{"compound": "CoW", "space_group": "P-6m2", "method": "SevenNet-0 (machine-learned potential)", "mean atomic volume [A^3/atom]": 13.4}
{"compound": "ordered Hf0.75Zr0.25O2", "space_group": "P-4m2", "system": "-2% isotropic strain within the (100) plane", "method": "PET-MAD-S 1.6 (machine-learned potential)", "mean atomic volume [A^3/atom]": 10.9}